First-principles data

crystal & symmetry & theory & result \\
\hline
Li2 N2 Si1 & No. 139 & AM05 & hole mass (harmonic mean over directions) 1.352 m_e; elastic constant C11 52.50 GPa; elastic constant C12 22.94 GPa; elastic constant C13 36.57 GPa; elastic constant C33 135.9 GPa \\
O1 S1 Zn2 & No. 122 & AM05 & hole mass (harmonic mean over directions) 0.464 m_e \\